First-principles data

otherwise clean GaN(10-10), reaction NH3(g) + CH3* → NH2* + CH4(g) (exchange with a surface group; the molecule's H atom bonds to the surface group's C atom, and the rest of the molecule stays on the surface) at a surface Ga atom, a neighbouring N bears H, 1.32 nm² cell
functional: r2SCAN+rVV10
remark: the saddle covers only a later part of the step
R(H-C) in the transition-state geometry, new bond: 1.32 Å
R(N-H) in the transition-state geometry, bond broken: 1.45 Å
R(Ga-C) in the transition-state geometry, bond broken: 3.85 Å
lower bound on the imaginary mode frequency at the first-order saddle point: 1113 cm-1